Within GLLB-SC, Ag1 S3 Ta1 (Cmcm, #63) is found to have a band gap calculated with the GLLB-SC functional of 0.06 eV. Within GLLB-SC, chalcopyrite Ga0.5Al0.5As is found to have a band gap calculated with the GLLB-SC functional of 2.20 eV. Within GLLB-SC, Br8 Ga2 Hg3 (P-1, #2) is found to have a band gap calculated with the GLLB-SC functional of 3.51 eV.